DFT results

DFT (PBEsol) run on OH-terminated α-cristobalite SiO2(101) with 4.9 single Si-OH groups per nm², band of the symmetric Al-O stretch of OH bonded to Al (mixed with the Al-O stretch of O bonded to Al and Si; bend of OH bonded to Al; one mode per cell) at the reacting site before the step Al-O-H* + Hf(NMe2)4 → Al-O-Hf(NMe2)3* + HNMe2 (earlier: AlMe3 monomer binds at O-H and loses Me as CH4, then H2O replaces the grafted group's Me with OH, releasing CH4 (twice)), 1.6 nm² cell (remark: such values missed their lab check in r2SCAN+rVV10; less sure, as it couples to atoms that were held) finished: harmonic frequency = 775 cm⁻¹